Simulation summary

## α-cristobalite SiO2(101) at a hydroxyl coverage of 4.9 nm⁻² (one OH per silanol Si), reaction O-AlMe2* + MeNH2 → O-AlMe(NHMe)* + CH4 (co-reactant's ligand exchange; following O-H* + AlMe3 → O-AlMe2* + CH4; the grafted Al is bonded to one O and one OH of the surface), 1.63 nm² surface cell
transition-state theory on HSE06-D3(BJ)//r2SCAN+rVV10 with a ωB97M-V cluster correction results
remark: r2SCAN+rVV10 missed its lab check on barriers
log10(k/s⁻¹) from the adsorbed state at 100 °C: -1.4
log10(k/s⁻¹) from the adsorbed state at 200 °C: 1.4
log10(k/s⁻¹) from the adsorbed state at 300 °C: 3.2
log10(k/s⁻¹) from the adsorbed state at 400 °C: 4.5